Calculated properties

compound	space group	method	computed band gap of a free layer [eV]
monoclinic KSn4S8	C2/m, monoclinic	r²SCAN+rVV10	0.58
NbNF2	P21/c	r²SCAN+rVV10	2.26